Simulation summary

When a Zn atom (bonded to 3 O; 3.21 Å from the defect) at interstitial H (charge +1; as a hydroxyl; nearest metals Zn at 2.4 Å, Ga at 2.6 Å, Ga at 2.6 Å, In at 3.1 Å and Zn at 3.2 Å) in low-density amorphous InGaZnO4 (5.53 g/cm³) is calculated with DFT-r2SCAN (remark: such values missed their lab check; a learned potential made the glass; the sign means little, as η is near 1), the ⁶⁷Zn quadrupole coupling constant (C_Q) is 47.8 MHz and the η (EFG) is 0.98.